Simulation summary

1. orthorhombic ordered Mg$_{0.25}$Zn$_{0.75}$F$_{2}$ [Immm]: PBE+D3(BJ) (remark: doubtful: it includes the strain energy of another functional's geometry) formation energy referenced to the P42/mnm phases of MgF$_{2}$ and ZnF$_{2}$ 4.811 meV per atom